compound & method & remark & nearest-neighbor Mo distance at the lowest-energy site [angstrom] & height above the topmost atom of the clean surface at the most stable adsorption site [angstrom] & net Bader charge at the lowest-energy adsorption site [e] & Hirshfeld spin moment (absolute value) of the adsorbed atom at its global-minimum adsorption site [μB] \\
\hline
a single Ru adatom on Mo(110) with Sb in a quarter of its top layer & r2SCAN+rVV10 & the adatom is partly embedded, or the surface buckles under it; the added element's arrangement is assumed & 2.35 & 1.07 & -0.59 & 0.00 \\
single Al atom adsorbed on the pristine β-Mo$_{2}$N(001) surface & rev-vdW-DF2 & - & 2.66 & 1.34 & 0.55 & 0.00 \\